Computed values

Formula & Space group & System & Method & Remark & ⁹¹Zr Fermi contact term A$_{iso}$ [MHz] \\
\hline
monoclinic ZrO$_{2}$ & - & complex formed by a N-on-O substitution and a C-on-O substitution, charge 0, spin 1/2, on the O site with 4 Zr at a mean 2.21 Å and the O site with 3 Zr at a mean 2.09 Å, about C1 symmetry, nucleus: Zr with 6 O at 2.08 to 2.21 Å and 1 C at 2.46 Å, 3.04 Å from the atom with the most spin & HSE06 & this charge is never the stable one; the isotropic part is numerically unsure by about 3 MHz; the isotropic part lacks core polarization & -62.5 \\
ordered Hf$_{0.5}$Zr$_{0.5}$O$_{2}$ & Pc & Co-on-Hf substitution, polar orthorhombic phase, Hf and Zr in alternate (001) planes, charge -2, spin 3/2, about C1 symmetry, nucleus: Zr with 7 O at 1.98 to 2.29 Å, 3.6 Å from the atom with the most spin & PBEsol on HSE06 geometries & hardly checked against measurements for such a metal; the isotropic part is numerically unsure by about 3 MHz; the isotropic part lacks core polarization & -0.91 \\